Calculated properties

crystal	space group	system	theory	remark	result
La2TiGaO6	P4/mmm	at 20 GPa	DFT (PBE)	-	largest spin moment on one atom 0.392 μB
CNV2	P4/mmm	-	PBE+D2	-	density of states within about 0.2 eV of the Fermi level 0.659 states/eV per atom; mean Fermi velocity 4.514 10⁵ m/s
Cd2Hg2S3Se	Cm	-	SevenNet-l3i5 (machine-learned potential)	without LO-TO splitting	highest zone-center phonon frequency 262 cm-1
Ge3PbSi2	C222	under biaxial strain of +3% in the (010) plane, other dimensions fixed	DFT (PBE)	-	mean distance to the nearest neighbour 2.545 Å; shortest distance from Pb to its first shell of neighbours 2.742 Å; longest distance from Pb to its first shell of neighbours 2.748 Å